1. amorphous HfO2 film surface carrying 6.7 fluorine atoms per nm², etch step *HfF5 + HCl(g) → *HfF5-Cl + H (on 1 O) (HCl splitting its H-Cl bond), at a site where one Hf atom starts bonded to F at 1.89, F at 2.06, F at 2.09, F at 2.15, F at 2.16, O at 1.96 Å, 1.19 nm² cell: r²SCAN+rVV10 (remark: one patch of a glass that a learned potential made; one site of one small amorphous model; the surface is metastable, as it has a lower form) bond length of the newly formed Hf–Cl bond in the product state 2.49 Å